Crystal	Symmetry	Case	Method	Remark	Result
interstitial hydrogen in amorphous indium zinc oxide (In:Zn = 1:5)	-	150-atom cell, configuration 2	HSE06 (relaxed in HSE06) + transition-state theory with r2SCAN prefactors	a learned potential made the glass; the activation energy is too high, to judge by measurements	E_a of defect diffusion in charge state +1, 100–400 °C 1.24 eV; log10 of the Arrhenius prefactor of the diffusivity in cm²/s for charge +1 between 100 and 400 °C -1.4
initially bare anatase TiO2(101), after replacing 3.4 O per nm² by S	-	reaction O(surface) + H2S(g) → S(surface) + H2O(g), 1.16 nm² cell	rev-vdW-DF2//r2SCAN+rVV10	not checked against measurements	mean energy change of the reaction on going from zero to this coverage 0.23 eV; coverage-averaged reaction energy, 2.6 nm⁻² → this coverage 0.27 eV
alpha-Al2O3	-	In_i migration, path: the lowest for long-range travel, charge +3	HSE06	not checked against measurements	diffusion energy barrier 3.50 eV; volume of migration, defined as +∂E_m/∂p 6.6 Å3; strain derivative of the migration barrier for biaxial strain in the (001) plane (tensile positive) 247 meV/%; min. dE_m/dε over orientations (uniaxial stress ∥ [100], tensile ε > 0) 59 meV/%; max. dE_m/dε over orientations (uniaxial stress ∥ [100], tensile ε > 0) 118 meV/%
cubic Rh	Fm-3m	Mo on Rh's site at the intrinsic stacking fault on (111)	r²SCAN	this method missed its lab check	Δγ per 1% of sites (dilute random solution estimate) -15.1 mJ/m²
a stack of amorphous HfO2 between TaN(001) electrodes	-	-	LAK	one small model of the interface	areal density of electrons transferred to the electrode (Bader) -1.11 per nm²
Chevrel phase LiMo6Se8	R-3	r2SCAN structure	HSE06 + Boltzmann transport with a constant mean free path	the same calculation in r2SCAN missed its lab check; the mean Hall coefficient's sign depends on the scattering that is assumed	normal Hall coefficient at 295 K (low field along a, negative for n-type conduction) 11.9 ×10⁻¹⁰ m³/C; ordinary weak-field Hall coefficient at 295 K with the field along the c axis (negative for electron-like carriers) 7.29 ×10⁻¹⁰ m³/C; orientation-averaged normal Hall coefficient at 295 K (low field, negative for n-type conduction) 10.3 ×10⁻¹⁰ m³/C
tetragonal (P42/nmc) phase of Hf0.5Zr0.5O2 doped with Ba on 3.12% of cation sites, with 1.56% of the O sites vacant for charge compensation	-	Zr16Hf15BaO63 SQS supercell, one configuration, matched to the polar phase's (111) plane at -2% biaxial strain, own lowest-energy orientation	HSE06 on r2SCAN+rVV10 geometries	not checked against measurements; the tetragonal cell is distorted, and is tetragonal only on average	calculated E_g (counting any defect levels) 5.63 eV
N-decorated O vacancy near the interface of amorphous HfO2 on amorphous InGa3Zn2O8	-	distance from interface 1 into the amorphous HfO2: 5.8 Å	HSE06	one site in one model; includes a wider rearrangement of the stack; this method missed its lab check	defect level (+4/+2) above E_V of a-InGa3Zn2O8 2.41 eV; defect level (+2/-1) above E_V of a-InGa3Zn2O8 2.66 eV
monoclinic HfO2(001) sandwiched between Ti3AlC(001) electrodes	-	O atom (bonded to 2 Hf at 2.00 to 2.03 Å and 1 Ti at 2.15 Å; 2.9 Å from the defect's centre; 2.1 Å into the monoclinic HfO2(001) from the electrode's outer plane) at interstitial N (0.4 Å outside the electrode's outer plane) in a stack	r2SCAN ΔSCF	atoms' shifts narrowly missed their lab check; one small model of the interface; the stack's own moments are left out	O 1s binding energy shift with respect to the same atom without the defect -0.06 eV
gaseous TiCl3Br	-	name: bromotrichlorotitanium	PBE0-D3(BJ)//ωB97X-D3(BJ)	not checked against measurements	IP_ad 10.66 eV; vertical EA 2.36 eV; EA_adiab 2.87 eV; anion vertical detachment energy 3.28 eV
c-BP	-	Fe_B defect	DD-RSH-CAM	this method missed its lab check on levels	E_ZPL (electron capture, initial charge +1) 1.26 eV; Franck-Condon shift d_FC for capture of an electron by a center of charge +1 0.06 eV; peak photon energy emitted if electron capture by the +1 charge state is radiative 1.20 eV; emission bandwidth at room temperature for electron capture by a center of charge +1 0.13 eV
isolated neutral K–Ir atom pair	-	lowest-energy state found, classical scattering from the repulsive branch, as a function of c.m. collision energy	scalar-relativistic CCSD(T)	not checked against measurements	diffusion cross-section Q⁽¹⁾ at E = 100 eV 4.15 Å²; diffusion cross-section Q⁽¹⁾ at E = 300 eV 2.65 Å²; diffusion cross-section Q⁽¹⁾ at E = 1000 eV 1.48 Å²; diffusion cross-section Q⁽¹⁾ at E = 3000 eV 0.772 Å²
alpha-quartz GeO2	P3_121	F_i defect	r²SCAN	the guest may have taken a host atom's site	distance between F and its nearest neighbor Ge in the +2 charge state 1.86 Å
bare Cu(111) slab	-	reaction triazole → C2H3N3* (with its ring open; triazole = 1,2,4-triazole), lateral cell area: 0.88 nm²	r2SCAN+rVV10	not checked against measurements	reaction energy from the separated reactants to the adsorbed products, with the surface annealed -1.31 eV
the gas-phase dissociative ionization e⁻ + AlOF → AlF⁺ + O + 2 e⁻	-	-	ωB97M-V//ωB97X-D3(BJ)	not checked against measurements	thermochemical reaction threshold ΔE(0 K) 13.73 eV
gas-phase dissociative electron attachment e⁻ + Zr(NH2)(NMe2)2 → Zr(NMe2)2⁻ + NH2	-	-	B2GP-PLYP-D3(BJ)//ωB97X-D3(BJ)	not checked against measurements; spin-contaminated	thermochemical reaction threshold ΔE(0 K) 4.18 eV
m-HfO2	-	H_i defect, charge -1, C1 symmetry, local vibrational mode: the 2nd highest of 3	r²SCAN	-	fraction of the mode's kinetic energy localized on the defect's H atom 0.97
aqueous cleavage of the B-O bond of B(OH)2-OSi(OH)3 (a cluster model of borosilicate glass) by HO2⁻ (keeping its O-O bond)	-	associative pathway, 3 additional explicit waters, etchant concentration 1 mol/L	LC-ωPBE-D3(BJ)/SMD//B3LYP-D4	this method missed its lab check; the change with temperature is unreliable	log10 of the per-bond transition state theory rate in s⁻¹ at 80 °C in 1 M etchant 5.2
Sn_3 on α-cristobalite SiO2(101) with 4.9 F/nm²	-	lowest-lying isomer found, unreacted with the support	rev-vdW-DF2	the same calculation in r2SCAN+rVV10 missed its lab check; the program warned about an electronic state	average energy per atom needed to remove all atoms of the cluster from the surface to vacuum as free atoms 1.99 eV
P21/c-phase HfO2 with 6.25% of the cation sites taken by V and 3.12% of the anion sites taken by N	-	zero pressure, one Hf30V2O62N2 SQS	HSE06	-	tr(ε^S)/3 (static, relative) 17.9; smallest principal component of the clamped static dielectric tensor 15.7; intermediate principal component of the static permittivity tensor (clamped) 18.9; highest principal static k value at fixed strain 19.2
layered hexagonal (held flat) AlN with In on 41.7% of the cation sites	-	stress-free, one quasi-random Al28In20N48 cell	r²SCAN	not checked against measurements	unit-cell dimension a 3.468 Å; lattice parameter c 4.577 Å
cubic W	Im-3m	Zr on W's site at the 1/2⟨111⟩ screw dislocation, Burgers vector b = 1/2⟨111⟩, ξ = ⟨111⟩, linear defect density of 1 per 8.2 Å	GGA-PBEsol	-	nearest-neighbor distance of Zr in the bulk 2.77 Å; Löwdin atomic charge on Zr (bulk) -0.08 e
O-adsorbed Ru(0001) (θ = 4.0 O/nm², initially adsorbate-free surface)	-	reaction 1/2 O2(g) → O(surface), lateral cell area of 0.76 nm²	RPBE//r2SCAN+rVV10	r2SCAN+rVV10 missed its lab check	mean energy change of the reaction on going from zero to this coverage -2.61 eV; coverage-averaged reaction energy, 1.3 nm⁻² → this coverage -2.62 eV
Al in place of one Co atom 2.1 Å below the Al/Co-terminated CoAl(110) surface	-	-	RPBE on rescaled rev-vdW-DF2 geometries	the same calculation in rev-vdW-DF2 missed its lab check on pure metals	E_sub (Al from Al(s), Co to FM Co(s)) 0.88 eV; ΔE_seg (this site minus the equivalent site at 4.1 Å depth) -0.76 eV